Simulation summary

H-passivated Si0.5Ge0.5(001)-2×1, except at the reaction site, pseudomorphic to Si with −2.0% in-plane strain, reaction SiH2Cl2(g) → SiH2Cl* + Cl* (dissociative adsorption) at the two atoms of one dimer (bare Ge and bare Ge), 2.36 nm² cell | RPBE//r²SCAN+rVV10 (remark: not checked against measurements; one random arrangement of the alloy) | adsorption energy before reaction (negative if bound): 0.22 eV | reaction energy (from the separated reactants to the product): -0.71 eV
bare α-Al2O3 (0001) substrate, C atom (bonded to 3 H and N; one of 3 alike) of intact adsorbed NMe3, coverage 0.73 per nm² | r²SCAN+rVV10 | bond length C-H: 1.09 Å | bond length C-N: 1.48 Å | height above the adsorbate-free surface's top heavy atom: 2.8 Å
AlH3(N(CH3)3) adsorbed on Ru(0001) | detailed balance with unit sticking on optB88-vdW//rev-vdW-DF2 (remark: the same calculation in rev-vdW-DF2 missed its lab check on binding energies) | log10 of the desorption rate constant in s⁻¹ (200 °C): -24.0 | log10 of the desorption rate constant in s⁻¹ (300 °C): -16.8 | log10 of the desorption rate constant in s⁻¹ (400 °C): -11.7
the gas-phase reaction Zr(NHMe)(OMe)3 → ZrH(OMe)3 + HN=CH2 | PBE0-D3(BJ) | magnitude of the transition state's imaginary frequency: 98 cm-1 | C-H distance in the transition state (breaking bond): 2.191 Å | Zr-N distance in the transition state (breaking bond): 2.463 Å | Zr-H distance in the transition state (forming bond): 1.921 Å
Cu (Fm-3m), Ar migration by the interstitial mechanism, at rest Ar takes a site of Cu and pushes that atom out, under 1 bar of Ar, as if the solution stayed dilute and no compound formed | r²SCAN+rVV10 + harmonic transition-state theory on rescaled r²SCAN geometries and vibrations (remark: not checked against measurements; the small cell strains the interstitial, raising its energy; the small cell strains the saddle, raising its energy; reaching this path from the most stable site may cost more) | log10 of the permeability in atoms/(m s) (100 °C): -116.4 | log10 of the permeability in atoms/(m s) (400 °C): -57.4 | log10 of the permeability in atoms/(m s) (800 °C): -29.9
α-Ti (P63/mmc), Sn on Ti's site | RPBE (remark: the same calculation in PBEsol missed its lab check) | lowest principal value of the elastic dipole (positive if it expands the crystal): 1.7 eV | middle principal value of the elastic dipole (positive if it expands the crystal): 1.7 eV | highest principal value of the elastic dipole (positive if it expands the crystal): 4.0 eV
OH-covered 4H-SiC(0001) (one OH on each outermost Si), etch step (*C)3Si(OH) + HCl(g) → (*C)2SiCl(OH) + *CH (HCl breaking the Si-C back bond), 0.98 nm² cell | r²SCAN+rVV10 (remark: on the hexagonally stacked one of this polytype's two terraces) | length of the new Si-Cl bond in the product: 2.09 Å | length of the new C-H bond in the product: 1.08 Å
amorphous multicomponent oxide with In, Ga and Zn cations in a mole ratio of 3:1:2, O atom (neighbours Ga at 1.82 Å (which has 4 O), Zn at 1.92 Å (4 O), Zn at 1.94 Å (3 O); 3.19 Å from the defect) at interstitial H (charge -1; as H on metal; nearest metals Zn at 1.6 Å, In at 2.1 Å, Zn at 2.6 Å, Zn at 2.7 Å and Zn at 3.1 Å) | LAK on r²SCAN geometries (remark: such values missed their lab check; a learned potential made the glass; usually not the lowest form at this charge) | quadrupole coupling C_Q of ¹⁷O: 3.69 MHz | field-gradient asymmetry η: 0.81
O-vacancy defect near the interface of an amorphous Al2O3 film on amorphous InGaZnO4, 1.2 Å into the amorphous Al2O3 from interface 1 | HSE06 (remark: one site in one model; shallow levels aren't counted; includes a wider rearrangement of the stack; a lower structure may be missing) | stable charge across the gap of amorphous InGaZnO4: 2 e
polar orthorhombic Hf0.5Zr0.5O2 (space group 29) with cation-site Mn at 9.38% and compensating O vacancies on 4.69% of the O sublattice, stress-free, one quasi-random Zr15Hf14Mn3O61 cell | r²SCAN+rVV10 | effective coordination number of Mn: 5.2 | mean bond length of Mn: 2.155 Å | effective coordination number of Hf: 6.4 | mean bond length of Hf: 2.116 Å | effective coordination number of Zr: 6.6 | mean bond length of Zr: 2.140 Å
As-doped 3C-SiC (F-43m) with 3.7% of the Si sites substituted (1.8×10²¹ cm⁻³), periodic array of neutral dopants, at the undoped r2SCAN lattice, no spin-orbit coupling | TASK on r²SCAN geometries (remark: not checked against measurements) | Fermi level above the conduction band edge: 0.754 eV
a 3-atom Ni cluster on bare β-Si3N4(0001), lowest form found, unreacted with the surface | r²SCAN+rVV10 (remark: this method missed its lab check; its magnetic state differs between methods; the surface is metastable, as it has a lower form) | binding energy per atom against isolated adatoms (positive if bound): 0.12 eV | energy to detach one atom as an isolated adatom: 0.32 eV | energy per atom relative to the bulk metal: 0.26 eV | binding energy per atom against free atoms (positive if bound): 4.58 eV
periodic (110) heterostructure of alternating B1-phase MgO and CaO layers, 2 and 2 cation planes in turn, stress-free, space group Pmmn, pseudocubic axes a ≤ b | LDA (remark: not checked against measurements) | lattice constant a: 4.423 Å | lattice constant b: 4.423 Å | lattice constant c: 4.527 Å | volume per formula unit: 22.14 Å³ | largest deviation of a cell angle from 90°: 0.8 degrees
clean Mo(110) surface, F atom (bonded to C, and to Mo of the surface; F-C 1.54 Å, F-surface Mo 2.28 Å) of intact adsorbed hexafluorobutadiene, coverage 0.89 per nm² | r²SCAN on r²SCAN+rVV10 geometries (remark: at best metastable, as a reacted form is lower) | Bader charge of F (ground state): -0.62 e | Bader charge of F (with the core hole, counting its charge): -0.01 e | adsorbate's gain of Bader electrons with the core hole (which overstates the charge transfer): 0.69
tin-doped o-Hf0.5Zr0.5O2 (Pbcn), dopant content 18.8% of cation sites, stress-free, one quasi-random Hf13Zr13Sn6O64 cell | r²SCAN (remark: not checked against measurements) | energy relative to the polar Pca21 phase: -21.3 meV per formula unit
rutile-structured TiO2, (001) film strained 50% of the way to the lattice of SnO2, space group I-4 | r²SCAN+rVV10 (remark: not checked against measurements; its symmetry isn't settled) | mean bond length of Ti: 1.957 Å | shortest bond of Ti: 1.891 Å | effective coordination number of Ti: 5.8 | largest displacement of Ti from its ideal site: 0.10 Å | largest displacement of O from its ideal site: 0.00 Å
single interstitial Cu atom in a-Zr41Si11N48, relaxed from the largest voids, mean over sites | r²SCAN (remark: a learned potential made the glass) | Bader charge of Cu (at rest): 0.02 e | Bader volume of Cu (at rest): 15.0 Å³ | magnetic moment of Cu (at rest): 0.0 μB | distance from Cu to its nearest atom (at rest): 2.00 Å
OSG network (SiCOH) of composition Si30C10O55H30 with a third as many CH3 groups as silicon atoms, one He atom, at one cell's bottleneck, centred 1.97 Å from the nearest atom of the undisturbed glass, closest contact He to H 2.14 Å | rev-vdW-DF2 on r²SCAN+rVV10 geometries (remark: not checked against measurements; the glass is a bond-switching model; what the saddle joins is unconfirmed; the top is approximate, as no saddle converged) | barrier to permeation (highest point of the easiest path through the glass, relative to the free gas): 0.14 eV | barrier to diffusion (highest point of the easiest path through the glass, relative to the lowest site): 0.19 eV
aqueous conversion of [Ni(C6H5O2)(H2O)4]⁺ (octahedral, triplet, ligand bound by 1 phenolic O and 1 phenolic OH, protonated at coordinated phenolic O) to [Ni(C6H5O2)(H2O)5]⁺ (octahedral, triplet, ligand bound by 1 phenolic O, protonated at phenolic O), balanced by liquid water; ligand, in any protonation state: catecholate | r²SCAN-D4/SMD//B3LYP-D4 with no outer waters (remark: not checked against measurements) | standard Gibbs energy change at 25 °C: 11.3 kJ/mol
InAs (F-43m) with Te on 3.7% of the As sites (6.6×10²⁰ cm⁻³), periodic array of neutral dopants, at the undoped r2SCAN+rVV10 lattice, no spin-orbit coupling | HSE06 on r²SCAN geometries (remark: not checked against measurements; the sampled k-points may miss some valleys) | Fermi level above the conduction band edge (undoped host with as many electrons in jellium): 1.402 eV
gas-phase dissociative electron attachment e⁻ + Rh(Me-amd)(C2H4) → Rh(C2H4) + Me-amd⁻, Me-amd: N,N'-dimethylacetamidinato | ωB97M-V//ωB97X-D3(BJ) (remark: not checked against measurements) | thermochemical threshold energy at 0 K: 1.36 eV
gaseous IrCl2(NH2), name: amidodichloroiridium | ωB97M-V//ωB97X-D3(BJ) | Ir 5d share of the extra electron's orbital in the relaxed anion: 79 % | Cl 3p share of the extra electron's orbital in the relaxed anion: 20 % | root-mean-square radius of the extra electron's orbital in the relaxed anion: 1.6 Å
glassy phosphosilicate network of composition Si32P4O74 with 0.125 P atoms per Si, reaction P-O + NH3 → P-NH2 + H-O of one molecule with one P-O bond, at one 1.59 Å bond picked for a low transition state, with the attacked P bonded to 4 O, and the leaving O to 2 P at an angle of 132° to the bond | transition-state theory on r²SCAN+rVV10 (remark: not checked against measurements; the glass is a bond-switching model; may be several orders of magnitude too high; the highest of 2 saddles; rough, as the saddle's unstable mode wasn't resolved; a higher saddle may lie on the way; no tunnelling or back reaction) | log10 of the rate constant in s⁻¹ (once the molecule is beside the bond, 25 °C): -12.5 | log10 of the rate per bond in s⁻¹ (in equilibrium with the gas at 1 bar, 25 °C): -14.7
splitting of surface-bound CHCHCHC into surface-bound CHCHC and CH on the Si-terminated (210) face of TiSi (b shortest, a longest) | rev-vdW-DF2 (remark: this method missed its lab check) | activation barrier from the adsorbed reactant: 1.67 eV